| formula | case | method | net atomic charge of Ir in the product from Hirshfeld population analysis [e] |
|---|---|---|---|
| Ir(hfac)(CO) + CH3CH2I → Ir(C2H5)(hfac)I(CO) (gas phase, oxidative addition) | hfac: hexafluoroacetylacetonate | ωB97X-D3(BJ) | 0.27 |